Calculated properties

r2SCAN meta-GGA run on a-InGaZnO4 obtained at a quenching rate of 270 K ps⁻¹, O atom (bonded to 1 In, 1 Ga and 2 Zn; to 2 In and 2 Zn without the defect; 3.78 Å from the defect) at an O vacancy holding one H (charge -1; as H on metal; the missing O was bonded to 1 In, 1 Ga and 2 Zn; nearest metals Zn at 1.7 Å, Zn at 1.8 Å, Ga at 1.8 Å, In at 2.6 Å and Zn at 3.3 Å) (remark: not checked against measurements; a learned potential made the glass; it may ionize in a larger cell; metals trap two of the electrons, and in HSE06 such forms are almost never as stable as charge +1; without the cell's charged background, about 0.2 eV higher per unit of positive charge; with the core hole its sign may differ) finished: ΔEB(O 1s, initial state) with respect to the pristine-film O average = -0.09 eV, O 1s binding energy shift in the initial-state approximation, relative to the same atom without the defect = 0.18 eV